Calculated properties

ωB97X-D3(BJ) predicts that gaseous SnCl3(SMe)⁻ (doublet, anion of: trichloro(methanethiolato)tin) has a zero-point energy of 1.146 eV.
r2SCAN with semicore states gives an O atom (bonded to 4 In at 2.18 to 2.29 Å) in amorphous In-Ga-Zn oxide (In:Ga:Zn = 3:1:1) (defect-free, quenched sample 1) (remark: such values missed their lab check; a learned potential made the glass; the sign means little, as η is near 1) a quadrupole coupling C_Q of ¹⁷O of -2.40 MHz.
rev-vdW-DF2 predicts that Al(N(CH3)3) adsorbed on Al-terminated Al3Ti(110) has a shortest bond from adsorbate Al to surface Al of 2.51 Å, a Al-N bond length within the adsorbate of 2.11 Å and a longest C-N bond length within the adsorbate of 1.49 Å.
hybrid DFT (HSE06) predicts that chlorine incorporated in place of oxygen in an amorphous oxide of In, Ga and Zn in the atomic ratio 1:2:1 (O site originally coordinated by three Zn at 1.93, 1.94 and 2.01 Å and one Ga at 2.02 Å) (remark: a learned potential made the glass; not checked against measurements; one site in one model) has a transition level below conduction band (+1/-1) of -1.16 eV.
r2SCAN+rVV10//rev-vdW-DF2 gives SiH2N(C(CH3)(NCH(CH3)2))(CH(CH3)2)* → iPr-amd* + SiH2* on Cu(111) (iPr-amd: N,N'-diisopropylacetamidinate) (remark: not checked against measurements) a reaction energy (each species adsorbed separately) of 0.35 eV.
harmonic transition-state theory on optB88-vdW//rev-vdW-DF2 predicts that the reaction of adsorbed Nb(CH3O) with adsorbed H to give adsorbed Nb and adsorbed CH3OH on the Si-terminated (10-12) surface of NbSi2 (remark: the same calculation in rev-vdW-DF2 missed its lab check on barriers; the surface itself rearranges; a much lower path may exist) has a log10 of the backward rate constant in s⁻¹ (300 °C, per site at unit coverages) of 8.9.
r2SCAN+rVV10 gives wurtzite AlN with 33.3% In on the cation sublattice ((0001) film, biaxial strain ε = +1%, one quasi-random cation arrangement in an Al32In16N48 cell) a mean Born effective charge of Al (perpendicular to c) of 2.59 e, a mean Born effective charge of Al (along c) of 2.71 e, a mean Born effective charge of In (perpendicular to c) of 2.71 e, a mean Born effective charge of In (along c) of 2.92 e, a mean Born effective charge of N (perpendicular to c) of -2.63 e and a mean Born effective charge of N (along c) of -2.78 e.
ωB97M-V//ωB97X-D3(BJ) gives the gas-phase dissociation NHMe⁻ → CH3 + NH⁻ (parent molecule: methylaminyl radical) (remark: not checked against measurements) a dissociation energy at 0 K of 3.43 eV.
hybrid DFT (HSE06) gives an O vacancy with added H near the interface of amorphous HfO2 on amorphous In2O3 (0.6 Å into the amorphous In2O3 from interface 1) (remark: one site in one model; a metastable level; the glass itself may hold the carrier; the passivant doesn't stay bonded at the defect; this method missed its lab check) a transition level above valence band of amorphous In2O3 (+2/+1) of 1.55 eV.
LAK on r2SCAN geometries gives an In atom (bonded to 5 O; 3.48 Å from the defect) at an O vacancy holding one H (charge -1; as H on metal; the missing O was bonded to 2 In and 2 Ga; nearest metals Ga at 2.0 Å, In at 2.2 Å, In at 2.4 Å, Ga at 2.5 Å and Ga at 3.3 Å) in amorphous In-Ga oxide (In:Ga = 3:1) (remark: such values missed their lab check, which had only other elements; a learned potential made the glass; it may ionize in a larger cell; metals trap two of the electrons, and in HSE06 such forms are almost never as stable as charge +1; includes a lasting rearrangement of the glass) a quadrupole coupling C_Q of ¹¹⁵In of -235 MHz.
rev-vdW-DF2 predicts that SiH2I2 adsorbed on Ni/Si-terminated NiSi(010) (axes b < a < c) (remark: this method missed its lab check on binding energies; some starts fell apart, so it may be short-lived) has a harmonic free energy of adsorption at 10 Pa (200 °C) of 0.00 eV, a harmonic free energy of adsorption at 10 Pa (300 °C) of 0.27 eV and a harmonic free energy of adsorption at 10 Pa (400 °C) of 0.54 eV.
PBEsol on rescaled r2SCAN geometries gives a free-standing (100) slab, 0.16 nm thick, of cubic molybdenum [#229] (1 atom thick, at 300 K, current in the [001] direction) (remark: not checked against measurements; the relaxation wasn't fully converged) a ballistic conductance per width (Fermi level shifted by -0.2 eV) of 3.79 G₀/nm, a ballistic conductance per width (Fermi level shifted by -0.1 eV) of 3.81 G₀/nm, a ballistic conductance per width (Fermi level shifted by +0.1 eV) of 5.16 G₀/nm and a ballistic conductance per width (Fermi level shifted by +0.2 eV) of 5.60 G₀/nm.
transition-state theory on rev-vdW-DF2//r2SCAN+rVV10 predicts that the reaction N-H* + Ru(dmpd)2 → N-Ru(dmpd)* + Hdmpd (Ru(dmpd)2 = bis(2,4-dimethylpentadienyl)ruthenium) on amorphous Si3N4, surface groups: 4.3 NH2/nm² + 4.3 NH/nm² (1.16 nm² supercell, gas pressure 10 Pa) (remark: this method missed its lab check on sticking probabilities; its edge-sharing tetrahedra may be unusually reactive; one patch of a glass that a learned potential made; the slab has a lower form) has a Arrhenius activation energy of the reaction from the adsorbed state (250 °C) of 1.01 eV, a log10 of the rate constant of the reaction from the adsorbed state in s⁻¹ (250 °C) of 2.0, a log10 of the reverse rate constant in s⁻¹ (250 °C) of 9.0 and a log10 of the reaction probability per collision (250 °C) of -10.3.
transition-state theory on r2SCAN+rVV10 gives the reaction O-H* + MoCl5 → O-MoCl4* + HCl at a full inhibitor layer of pyrrole (bound by pyrrole + OH* → C4H4N* + H2O; 2.7 per nm²) on amorphous Al2O3 with 7.2 OH/nm² (1.11 nm² supercell, gas pressure 10 Pa) (remark: not checked against measurements; from a constrained structure, not a true saddle; one patch of a glass that a learned potential made; the separated products may be too high; the slab has a lower form; the true top may be higher; with estimated vibrations) a log10 of the net rate per site in s⁻¹, ignoring competing reactions (250 °C) of 4.1, a log10 of the net rate per site in s⁻¹, ignoring competing reactions (400 °C) of 3.9 and a log10 of the net rate per site in s⁻¹, ignoring competing reactions (550 °C) of 3.2.
ωB97M-V//ωB97X-D3(BJ) predicts that gaseous GaMe(NMe2)2 (name: bis(dimethylamido)(methyl)gallium) (remark: not checked against measurements) has an adiabatic ionization energy of 7.28 eV.
HSE06 (relaxed in HSE06) predicts that hydrogen interstitial (H_i) in amorphous In-Zn oxide with In:Zn = 1:5 (mean of the values at the individual sites) (remark: a learned potential made the glass; not checked against measurements) has a lowest single-hop barrier (charge +1, the proton moves to another O) of 0.66 eV.